First-principles data

[r2SCAN] vacant O site in low-density amorphous InGaZnO4 (mass density 4.75 g/cm³), 168-atom sample no. 3, Fermi level at the conduction band minimum, against ½O2 (remark: a learned potential made the glass; not checked against measurements): lowest formation energy plus long-range migration barrier (charge +2) = 4.02 eV